DFT results

Calculations on vacancy-mediated chromium diffusion in TiSi (space group Pnma) (on Ti's site, paired with a vacancy of Ti, axes b < c < a) with RPBE on r2SCAN geometries yield a magnetic moment of Cr in the lowest-energy state of 1.79 μB.